When the aqueous cleavage of the Si-O bond of Si-OH at a corner of the cube Si8O12, whose other corners bear H (a cluster model of SiO2) by HF (3 further explicit waters, etchant at 1 mol/L, associative path) is calculated with r²SCAN-D4/SMD//B3LYP-D4 (remark: this method missed its lab check; in ωB97M-V/SMD it lies below a neighboring minimum, so is no barrier from that side), the Gibbs energy of activation for TS1 measured from the separated reactants (Si-F formation and H transfer, 25 °C) is 25.1 kJ mol⁻¹.

We ran rev-vdW-DF2 on CoAl(110), Al/Co-terminated: cyclo[C(CHCH2)CHCHCHCH]* → cyclo[C(CHCH)CHCHCHCH]* + H* and found that its C–H distance in the transition state, breaking bond is 1.68 angstrom, its absolute value of the transition-state imaginary frequency, frozen slab is 710 cm-1, its net adsorbate charge at the transition state from Bader analysis is -1.48 e and its ΔZPE‡ (forward) is -0.17 eV.

When CH3C(CH)N adsorbed on NiAl(110) exposing both Al and Ni atoms is calculated with rev-vdW-DF2, the closest C(ads)–Ni(surf) contact is 1.99 angstrom, the closest C(ads)–Al(surf) contact is 2.27 angstrom, the closest N(ads)–Al(surf) contact is 1.91 angstrom, the closest N(ads)–Ni(surf) contact is 2.06 angstrom, the longest intra-adsorbate C-H bond length is 1.11 angstrom and the largest C-C bond length inside the adsorbate is 1.50 angstrom.

When an O atom (bonded to 1 In and 3 Zn at 1.98 to 2.09 Å) in amorphous phase of In-Ga-Zn-O with 5:1:6 cation stoichiometry (pristine, quenched model 3) is calculated with r2SCAN (remark: such values missed their lab check; a learned potential made the glass; the sign means little, as η is near 1), the ¹⁷O NMR quadrupolar coupling parameter C_Q is -2.27 MHz and the quadrupolar asymmetry parameter ηQ is 0.96.

We ran HSE06-D3(BJ)//r²SCAN+rVV10 on the etch step (*N)2SiF2 + HF(g) + NH3(g) → (*N)SiF3 + *NH + NH3(g) (HF breaking the Si-N back bond, with NH3 as the proton's relay; once the site has reacted with 1 HF) on a-Si3N4 surface model with 4.3 NH2 sites and 4.3 NH sites per nm² (at the silicon atom that originally has 1.59 and 1.61 Å Si-F bonds and 1.73 and 1.75 Å Si-N bonds, losing the 1.75 Å bond, 1.16 nm² per cell) (remark: its edge-sharing tetrahedra may be unusually reactive; one patch of a glass that a learned potential made; one site of one small amorphous model; the surface is metastable, as it has a lower form) and found that its calculated thin-slab E_gap incl. surface states after reaction and desorption of any volatile product is 4.84 eV, its E_HOMO − E_vac of the slab (after the step, any gaseous product desorbed) is -5.79 eV and its lowest unoccupied energy level of the slab relative to vacuum after the reaction step and removal of any gaseous product is -0.95 eV.

When HfCo3B2 (space group P6/mmm, #191) (r²SCAN geometry) is calculated with r²SCAN + Boltzmann transport with a constant mean free path (remark: not checked against measurements; the lattice has imaginary phonons at 295 K in one or more functionals), the orbital MR (B ⊥ I, Bλ = 100 T nm, three-axis average) is 2.1 %, the orbital MR (B ⊥ I, Bλ = 1000 T nm, three-axis average) is 42 %, the three-axis-averaged longitudinal orbital magnetoresistance at Bλ = 100 T·nm is 1.2 % and the three-axis-averaged longitudinal orbital magnetoresistance at Bλ = 1000 T·nm is 19 %.

When an ordered monolayer of the phosphonic acid C4H11O3P (R-PO(OH)2 → RPO3* + H2, R = butyl) on uncoated TiN(100) substrate (3.2 molecules/nm², 2 per cell) is calculated with rev-vdW-DF2 (remark: this kind of calculation missed its lab check; such changes were mostly too negative), the work function difference (coated minus uncoated) is 0.82 eV.

When the Va_Si defect in zircon (ZrSiO4) (charge -3, spin 1/2, about Cs symmetry, nucleus: Zr with 8 O at 1.91 to 2.37 Å, 4.52 Å from the atom with the most spin) is calculated with PBEsol on HSE06 geometries (remark: this charge is never the stable one), the integrated spin magnetization in the atom's Voronoi volume is 0.003 electrons.

We ran DD-r²SCAN on the Va_Si defect in HfSiO4 (hafnium silicate) (space group I41/amd, #141) (M_tot = 2 μ_B at q = -2, M_tot = 1 μ_B at q = -3) (remark: one charge is never the lowest (negative U); the spin is unsure; such values missed their lab check) and found that its reorganization energy in charge state -2, from the optimized geometry of charge state -3 is 1.69 eV, its S (q = -2, from the q = -3 geometry) is 60, its effective phonon energy ħΩ in charge state -2, along the -2/-3 configuration coordinate is 24 meV, its reorganization energy in charge state -3, from the optimized geometry of charge state -2 is 1.71 eV, its S (q = -3, from the q = -2 geometry) is 61 and its effective phonon energy ħΩ in charge state -3, along the -2/-3 configuration coordinate is 24 meV.

We ran r²SCAN+rVV10 on the reaction Si-O + H2S → Si-SH + H-O of one molecule with one Si-O bond in amorphous SiO2 (at one 1.64 Å bond picked for a low transition state, with the attacked Si bonded to 4 O, and the leaving O to 2 Si at an angle of 128° to the bond, at the transition state) (remark: a learned potential made the glass) and found that its imaginary-mode wavenumber with the rest of the host held rigid is 361 cm-1, its leaving-group distance d(Si–O_lg) at the attacked Si is 1.86 angstrom, its distance between the attacked Si and the S of the molecule is 2.47 angstrom, its S(molecule)–H(transferred) distance is 1.72 angstrom and its r(leaving O···transferred H) is 1.13 angstrom.

We ran r²SCAN+rVV10 on a stack of α-In2Se3 (fourfold side down), α-In2Se3 (fourfold side up) and α-In2Se3 (fourfold side down) (bottom to top) in AbBcA CbAaC BcCaB stacking (atomic planes listed from the bottom, A/B/C for anions and a/b/c for cations) (remark: not checked against measurements) and found that its E_VBM − E_vac(top) at 0.30 of the way from Γ to M is -6.671 eV, its layer-resolved VBM weight (layer 1, numbered bottom to top) is 44 %, its layer-resolved VBM weight (layer 2, numbered bottom to top) is 56 %, its layer-resolved VBM weight (layer 3, numbered bottom to top) is 0.00 %, its Γ-valley conduction band edge Ec relative to the vacuum level on the upper side is -5.814 eV and its layer-resolved CBM weight (layer 1, numbered bottom to top) is 15 %.

When the dissociation of adsorbed Mo(CH3C(O)CC(CH3)O)(acac) into Mo(acac)* and CH3C(O)CC(CH3)O* on Mo(110) (acac: acetylacetonate) is calculated with rev-vdW-DF2 (remark: the barrier may be too low, as DFT didn't follow the whole path; the barrier may be far too high, as the path may not begin at the reactant's lowest pose; DFT didn't follow the whole path), the Mo–O distance in the transition state, breaking bond is 2.73 angstrom, the absolute value of the transition-state imaginary frequency, frozen slab is 90 cm-1, the net adsorbate charge at the transition state from Bader analysis is -2.86 e and the ΔZPE‡ (forward) is -0.07 eV.